Computed values

Q: What does r2SCAN+U shifted to the HSE06 gap give for TlCoGaO4 in Imma?
A: The n(0) is 2.16, the electronic part of the relative permittivity (εel) is 4.67, the index of refraction n for 589 nm light is 2.29, the birefringence Δn at long wavelengths is 0.020, the birefringence value (Δn) at λ = 589 nm is 0.030 and the threshold energy for direct absorption of 1 per micrometer is 2.46 eV.

Task: estimate the r2SCAN shifted to the HSE06 gap result for Rb2CdHf3O8 in R3m.
Answer: n(0) 1.79, electronic part of the relative permittivity (εel) 3.22, index of refraction n for 589 nm light 1.82, birefringence Δn at long wavelengths 0.123, birefringence value (Δn) at λ = 589 nm 0.133 and Abbe's number 40

Task: estimate the r2SCAN shifted to the HSE06 gap result for CsGaO2 in Pbca.
Answer: n(0) 1.78, electronic part of the relative permittivity (εel) 3.17, index of refraction n for 589 nm light 1.81, birefringence Δn at long wavelengths 0.004, birefringence value (Δn) at λ = 589 nm 0.004 and Abbe's number 42

Q: What does r2SCAN+U shifted to the HSE06 gap give for rhombohedral Co5RhO8 in #166?
A: The n(0) is 2.40, the electronic part of the relative permittivity (εel) is 5.78, the index of refraction n for 589 nm light is 2.54, the birefringence Δn at long wavelengths is 0.054, the birefringence value (Δn) at λ = 589 nm is 0.068 and the Abbe's number is 13.